one H atom filling a monovacancy 1.5 Å beneath the W(100) surface, H at the vacancy edge, cost of creating the vacancy included
functional: rev-vdW-DF2
remark: metastable, as a structure with a displaced host atom lies over 1 eV lower
H height above the topmost atoms of the clean surface: -2.15 Å
off-center displacement of H: 0.83 Å
minimum H–W interatomic distance: 1.85 Å
Bader net atomic charge Q(H): -0.30 e
largest atomic displacement in the host lattice: 1.08 Å